Computed values

With ωB97M-V/C-PCM//B3LYP-D4, we obtain for the aqueous cleavage of the Si-O bond of Si(OH)2-O in the ring Si(OH)2O(SiH2O)2 (a cluster model of strained SiO2) by HF with H3O⁺ (3 further explicit waters, etchant at 1 mol/L, its parts already together, associative path) (remark: this method missed its lab check) a Gibbs energy barrier at 25 °C (largest rise from the reactants or any minimum reached first) of 75.3 kJ/mol and a log10 of the Eyring rate per bond in s⁻¹ (25 °C, 1 mol/L of preassociated etchant) of -0.4.